Calculated properties

We ran r2SCAN+rVV10 on a germanium-for-gallium substitution (Ge_Ga) in In₃GaAs₃Sb in R3m, rhombohedral (1 of 4 replaced) (remark: doubtful) and found that its substitution energy is 1.18 eV.
When an antimony-for-germanium substitution (Sb_Ge) (site 2 of 3) in TiGe₃O₈ in Pmmm, orthorhombic (1 of 9 replaced) is calculated with optB86b-vdW (remark: doubtful: it includes the strain energy of another functional's geometry), the substitution energy is 1.57 eV.
We ran r2SCAN-L on a sulfur-for-phosphorus substitution (S_P) (site 1 of 2) in In₃PAs₂ in Pm, monoclinic (1 of 4 replaced) (remark: doubtful: it includes the strain energy of another functional's geometry) and found that its substitution energy is -0.07 eV.
We ran HSE06 hybrid DFT on an iodine-for-selenium substitution (I_Se) (next to 4 Cd) in Cd₂ZnS₂Se in R3, rhombohedral (1 of 4 replaced) and found that its substitution energy is 1.80 eV.
When a lead-for-indium substitution (Pb_In) (11-fold site) in ZrPtIn₅ in P4/mmm, tetragonal (1 of 20 replaced) is calculated with vdW-DF-cx (remark: doubtful: it includes the strain energy of another functional's geometry), the substitution energy is 0.78 eV.
When a cadmium-for-aluminum substitution (Cd_Al) in LiAlTe₂ in I-42d, tetragonal (1 of 16 replaced) is calculated with PBEsol+D3 (remark: doubtful: it includes the strain energy of another functional's geometry), the substitution energy is 1.47 eV.
When a magnesium-for-iron substitution (Mg_Fe) (site 2 of 4) in Fe₁₃Ge₃ in Pm-3m, cubic (1 of 26 replaced) is calculated with DFT (PBEsol), the substitution energy is 0.78 eV.
When Bi substituting for Cd in chalcopyrite CdSiAs2 in I-42d (1 in 8) is calculated with DFT (PBEsol), the substitution energy is 1.88 eV.